Compound; System; Method; Remark; Result
amorphous In-Ga-Zn oxide (In:Ga:Zn = 1:4:1); O atom (bonded to 2 Ga and 1 Zn at 1.86 to 2.03 Å), defect-free, quenched sample 6; r2SCAN with semicore states; "such values missed their lab check; a learned potential made the glass; the sign means little, as η is near 1"; ¹⁷O NMR quadrupolar coupling parameter C_Q -5.36 MHz
a-InGaZnO (In:Ga:Zn = 1:1:2); "O atom (bonded to 2 In and 2 Zn; 3.35 Å from the defect) at interstitial H (charge +1; as a hydroxyl; nearest metals Zn at 2.4 Å, Zn at 2.6 Å, Ga at 2.6 Å, In at 2.8 Å and Ga at 2.8 Å)"; r2SCAN; "such values missed their lab check; a learned potential made the glass"; "¹⁷O NMR quadrupolar coupling parameter C_Q 2.06 MHz; asymmetry ηQ of the quadrupole coupling tensor 0.85"
a-InZnO (In:Zn = 1:1); O atom (bonded to 3 In and 1 Zn at 2.00 to 2.31 Å), no defects, quench #6; r2SCAN with semicore states; "such values missed their lab check; a learned potential made the glass; the sign means little, as η is near 1"; ¹⁷O NMR quadrupolar coupling parameter C_Q -2.90 MHz
a-InGaZnO (In:Ga:Zn = 2:3:1); "O atom (bonded to 2 In and 2 Ga; to 3 Ga without the defect; 2.54 Å from the defect) at interstitial H (charge -1; as a hydroxyl; nearest metals Ga at 2.3 Å, Zn at 2.5 Å, In at 2.6 Å, Ga at 3.1 Å and In at 3.1 Å)"; HSE06 on r2SCAN geometries; "such values missed their lab check; a learned potential made the glass; metals trap two of the electrons, and in HSE06 such forms are almost never as stable as charge +1; includes a lasting rearrangement of the glass"; ¹⁷O NMR quadrupolar coupling parameter C_Q 2.54 MHz
a-InZnO (In:Zn = 5:1); O atom (bonded to 1 In and 3 Zn at 1.96 to 2.03 Å), no defects, quench #6; LAK on r2SCAN geometries; "such values missed their lab check; a learned potential made the glass"; ¹⁷O NMR quadrupolar coupling parameter C_Q 2.69 MHz
a-InZnO (In:Zn = 2:1); "O atom (bonded to 3 In; 3.31 Å from the defect) at interstitial H (charge -1; as a hydroxyl; nearest metals Zn at 2.4 Å, In at 2.5 Å, Zn at 2.6 Å, In at 2.8 Å and In at 3.1 Å)"; LAK on r2SCAN geometries; "such values missed their lab check; a learned potential made the glass; metals trap two of the electrons, and in HSE06 such forms are almost never as stable as charge +1; includes a lasting rearrangement of the glass"; ¹⁷O NMR quadrupolar coupling parameter C_Q 3.90 MHz
a-GaZnO (Ga:Zn = 1:2); "O atom (bonded to 4 Zn; 3.59 Å from the defect) at interstitial H (charge +1; as a hydroxyl; nearest metals Zn at 2.5 Å, Ga at 2.5 Å, Zn at 2.6 Å, Zn at 2.9 Å and Zn at 3.1 Å)"; HSE06 on r2SCAN geometries; "such values missed their lab check; a learned potential made the glass; the sign means little, as η is near 1"; ¹⁷O NMR quadrupolar coupling parameter C_Q 1.27 MHz
a-InGaZnO (In:Ga:Zn = 2:1:3); O atom (bonded to 2 In and 2 Zn at 1.94 to 2.28 Å), no defects, quench #6; r2SCAN with semicore states; "such values missed their lab check; a learned potential made the glass"; ¹⁷O NMR quadrupolar coupling parameter C_Q 1.53 MHz
a-GaZnO (Ga:Zn = 2:1); O atom (bonded to 2 Ga and 1 Zn at 1.84 to 1.96 Å), no defects, quench #5; LAK on r2SCAN geometries; "such values missed their lab check; a learned potential made the glass"; ¹⁷O NMR quadrupolar coupling parameter C_Q 4.86 MHz
amorphous In-Ga-Zn oxide (In:Ga:Zn = 3:2:1); "O atom (bonded to 1 In and 2 Ga; 2.83 Å from the defect) at an O vacancy (charge 0; the missing O was bonded to 1 In, 1 Ga and 1 Zn; nearest metals Zn at 1.6 Å, Ga at 1.6 Å, In at 2.2 Å, Ga at 3.2 Å and Ga at 3.7 Å)"; LAK on r2SCAN geometries; "such values missed their lab check; a learned potential made the glass"; ¹⁷O NMR quadrupolar coupling parameter C_Q 5.22 MHz
amorphous In-Ga-Zn oxide (In:Ga:Zn = 3:1:1); O atom (bonded to 2 In, 1 Ga and 1 Zn at 1.92 to 2.22 Å), defect-free, quenched sample 8; r2SCAN with semicore states; "such values missed their lab check; a learned potential made the glass"; ¹⁷O NMR quadrupolar coupling parameter C_Q 3.06 MHz
a-InGaZnO (In:Ga:Zn = 1:3:6); O atom (bonded to 1 In, 1 Ga and 2 Zn at 1.91 to 2.24 Å), no defects, quench #5; r2SCAN with semicore states; "such values missed their lab check; a learned potential made the glass"; ¹⁷O NMR quadrupolar coupling parameter C_Q -4.01 MHz
a-GaZnO (Ga:Zn = 5:1); "O atom (bonded to 3 Ga; 3.67 Å from the defect) at interstitial H (charge -1; as H on metal; nearest metals Zn at 1.6 Å, Ga at 1.8 Å, Ga at 2.7 Å, Ga at 2.8 Å and Ga at 2.8 Å)"; LAK on r2SCAN geometries; "such values missed their lab check; a learned potential made the glass; usually not the lowest form at this charge"; ¹⁷O NMR quadrupolar coupling parameter C_Q 5.10 MHz
amorphous In-Ga-Zn oxide (In:Ga:Zn = 1:2:1); "O atom (bonded to 1 In and 2 Ga; 3.87 Å from the defect) at interstitial H (charge -1; as a hydroxyl; nearest metals Ga at 2.2 Å, Zn at 2.4 Å, Zn at 2.5 Å, Ga at 2.5 Å and Zn at 2.6 Å)"; HSE06 on r2SCAN geometries; "such values missed their lab check; a learned potential made the glass; metals trap two of the electrons, and in HSE06 such forms are almost never as stable as charge +1; includes a lasting rearrangement of the glass"; ¹⁷O NMR quadrupolar coupling parameter C_Q 5.42 MHz
a-InZnO (In:Zn = 1:3); "O atom (bonded to 2 In and 2 Zn; 3.53 Å from the defect) at interstitial H (charge +1; as a hydroxyl; nearest metals Zn at 2.3 Å, In at 2.5 Å, In at 2.5 Å, In at 2.7 Å and In at 2.8 Å)"; LAK on r2SCAN geometries; "such values missed their lab check; a learned potential made the glass"; ¹⁷O NMR quadrupolar coupling parameter C_Q -2.50 MHz
a-InGaZnO (In:Ga:Zn = 2:1:1); "O atom (bonded to 1 In, 1 Ga and 2 Zn; 3.56 Å from the defect) at an O vacancy holding one H (charge -1; as H on metal; the missing O was bonded to 1 In and 2 Ga; nearest metals Ga at 1.9 Å, Ga at 2.0 Å, In at 2.3 Å, In at 3.0 Å and Zn at 3.5 Å)"; r2SCAN; "such values missed their lab check; a learned potential made the glass; it may ionize in a larger cell; metals trap two of the electrons, and in HSE06 such forms are almost never as stable as charge +1"; "¹⁷O NMR quadrupolar coupling parameter C_Q 2.71 MHz; asymmetry ηQ of the quadrupole coupling tensor 0.66"
a-InGaO (In:Ga = 2:1); "O atom (bonded to 3 In and 1 Ga; 3.15 Å from the defect) at an O vacancy (charge +2; the missing O was bonded to 2 In and 2 Ga; nearest metals In at 2.1 Å, Ga at 2.2 Å, In at 2.2 Å, Ga at 2.5 Å and Ga at 3.7 Å)"; LAK on r2SCAN geometries; "such values missed their lab check; a learned potential made the glass"; ¹⁷O NMR quadrupolar coupling parameter C_Q 1.87 MHz
a-InGaO (In:Ga = 1:2); "O atom (bonded to 1 In and 2 Ga; 2.88 Å from the defect) at interstitial H (charge -1; as H on metal; nearest metals Ga at 1.8 Å, In at 2.1 Å, In at 2.4 Å, In at 3.3 Å and Ga at 3.5 Å)"; HSE06 on r2SCAN geometries; "such values missed their lab check; a learned potential made the glass; usually not the lowest form at this charge; includes a lasting rearrangement of the glass"; ¹⁷O NMR quadrupolar coupling parameter C_Q 3.86 MHz
a-InGaZnO (In:Ga:Zn = 10:1:1); "O atom (bonded to 3 In; to 4 In without the defect; 2.44 Å from the defect) at an O vacancy (charge +2; the missing O was bonded to 3 In; nearest metals In at 1.8 Å, In at 2.4 Å, In at 2.5 Å, In at 3.2 Å and In at 3.3 Å)"; HSE06 on r2SCAN geometries; "such values missed their lab check; a learned potential made the glass"; ¹⁷O NMR quadrupolar coupling parameter C_Q 5.05 MHz
a-InZnO (In:Zn = 1:5); "O atom (bonded to 4 Zn; 3.22 Å from the defect) at interstitial H (charge +1; as a hydroxyl; nearest metals In at 2.5 Å, Zn at 2.5 Å, Zn at 2.6 Å, Zn at 2.8 Å and Zn at 2.8 Å)"; HSE06 on r2SCAN geometries; "such values missed their lab check; a learned potential made the glass; includes a lasting rearrangement of the glass"; ¹⁷O NMR quadrupolar coupling parameter C_Q -1.01 MHz
a-InGaO (In:Ga = 1:5); "O atom (bonded to 3 Ga; 2.83 Å from the defect) at an O vacancy with one H 2.9 Å away (charge -1; as H on metal; the missing O was bonded to 4 Ga; the metals nearest to the vacant site are Ga at 1.4 Å, Ga at 1.5 Å, Ga at 2.4 Å, Ga at 3.5 Å and Ga at 3.8 Å)"; HSE06 on r2SCAN geometries; "such values missed their lab check; a learned potential made the glass; metals trap two of the electrons, and in HSE06 such forms are almost never as stable as charge +1"; ¹⁷O NMR quadrupolar coupling parameter C_Q 5.68 MHz
amorphous In-Ga-Zn oxide (In:Ga:Zn = 1:3:2); "O atom (bonded to 2 Ga and 2 Zn; 3.53 Å from the defect) at interstitial H (charge -1; as a hydroxyl; nearest metals Ga at 2.4 Å, Zn at 2.5 Å, In at 2.6 Å, Zn at 2.8 Å and Zn at 2.8 Å)"; LAK on r2SCAN geometries; "such values missed their lab check; a learned potential made the glass; metals trap two of the electrons, and in HSE06 such forms are almost never as stable as charge +1"; ¹⁷O NMR quadrupolar coupling parameter C_Q 2.67 MHz
amorphous InGaZnO4 generated with a cooling rate of 3 K/ps; "O atom (bonded to 2 Ga and 1 Zn; 3.11 Å from the defect) at an O vacancy holding one H (charge -1; as H on metal; the missing O was bonded to 1 In, 1 Ga and 1 Zn; nearest metals Ga at 1.6 Å, In at 1.9 Å, Zn at 1.9 Å, Ga at 3.2 Å and In at 3.5 Å)"; LAK on r2SCAN geometries; "such values missed their lab check; a learned potential made the glass; metals trap two of the electrons, and in HSE06 such forms are almost never as stable as charge +1; includes a lasting rearrangement of the glass; the sign means little, as η is near 1"; ¹⁷O NMR quadrupolar coupling parameter C_Q -4.70 MHz
a-InGaO (In:Ga = 3:1); "O atom (bonded to 2 In and 1 Ga; 2.96 Å from the defect) at interstitial H (charge -1; as H on metal; nearest metals Ga at 1.7 Å, In at 2.3 Å, Ga at 2.9 Å, Ga at 3.2 Å and In at 3.3 Å)"; LAK on r2SCAN geometries; "such values missed their lab check; a learned potential made the glass; usually not the lowest form at this charge"; ¹⁷O NMR quadrupolar coupling parameter C_Q 4.64 MHz